Computed values

vdW-DF-cx run on manganese silicon nitride (space group Pna2₁), ferromagnetically ordered (remark: doubtful: it includes the strain energy of another functional's geometry) finished: formation energy = -0.84 eV per atom
DFT-PBE run on RuPtNi₂Si₄ (space group Pm), uniaxially strained by +1.5% along [100] finished: longest distance from Pt to its first shell of neighbours = 2.903 Å, mean transverse strain = -0.606 %
SevenNet-l3i5 (machine-learned potential) run on SnHfS₃ (space group Pnma), uniaxial [010] strain of -3%, laterally clamped finished: energy relative to the unstrained cell = 6.117 meV/atom, uniaxial stress, positive in tension = -2.676 GPa
GW (G₀W₀@PBEsol) run on CaCdC2O6 (space group R-3) finished: computed smallest direct gap = 6.905 eV
DFT (r2SCAN) run on VCrCl₆, sheet, uniaxial ΔL/L_0 = -0.5% along the in-plane direction orthogonal to a shortest lattice vector finished: ionization energy = 6.59 eV
GW (G₀W₀@PBE) run on B₃PAs₂ (space group Imm2), +0.8% biaxial strain parallel to (100) finished: computed band gap = 1.75 eV
DFT-PBE run on InSe, sheet, +0.5% biaxial strain in its plane (remark: without LO-TO splitting) finished: highest zone-center phonon = 216 cm⁻¹
DFT (LDA) run on Zr₄GeBi₇ (space group Pm) finished: computed band gap = 0.00 eV
SevenNet-0 (machine-learned potential) run on NiAgCuIn (space group Pmmm) (remark: without LO-TO splitting) finished: highest zone-center phonon = 196 cm⁻¹
DFT-PBE run on MoTi2Cr2N5 (space group R3m) finished: density of states within about 0.2 eV of the Fermi level = 0.353 states/eV per atom, spin polarisation near the Fermi level = -26.79 %, largest spin moment on one atom = 2.408 μB
PET-OMat-S (machine-learned potential) run on beta-copper(I) gallium oxide, (100) in-plane biaxial strain of -1.5%, no out-of-plane cell relaxation finished: lowest optical phonon at the zone centre (negative if imaginary) = 53.57 cm⁻¹
rev-vdW-DF2 run on FeCoSeTe (space group Pmm2), -2.25% biaxial strain in the (001) plane finished: density of states within about 0.2 eV of the Fermi level = 0.664 states/eV per atom, mean Fermi velocity = 2.825 10⁵ m/s, energy relative to the unstrained cell = 9.740 meV/atom, mean in-plane stress, positive in tension = -3.447 GPa
rev-vdW-DF2 run on PbSiGe2 (space group P-4m2), +0.5% biaxial strain in the (001) plane finished: volume = 27.1 Å³ per atom
WC run on Ni₃ZnN (space group Pm3̄m), lattice parameters set to Ni₃ZnC values finished: computed band gap = 0.00 eV; vs observed: unstrained Ni3ZnN (perovskite, Pm-3m): band gap = 0 eV (a metal, no gap)
DFT-PBEsol run on Al₃PAs₂ (space group Imm2), uniaxially strained by -0.5% along [010] finished: lowest optical phonon at the zone centre (negative if imaginary) = 91.58 cm⁻¹, mean electronic relative permittivity = 9.115, long-wavelength refractive index (mean over directions) = 3.019
DFT (r2SCAN) run on SnSi3C4 (space group P-43m), -3.6% uniaxial strain along [111] finished: volume = 11.3 Å³ per atom